DFT-LDA predicts that the (010) surface of In3SbS6 (space group P21/m, No. 11) (7.7 Å film) has a conduction band minimum below the vacuum level of 4.42 eV.

HISS+SOC gives the (010) surface of GaAl4As2Sb3 (space group Cm, No. 8) (8.4 Å film) a calculated Eg (direct) of 1.653 eV.